Computed values

Task: estimate the SevenNet-0 (machine-learned potential) result for Cd3SeTe2 (Imm2).
Answer: ΔEf -0.5 eV per atom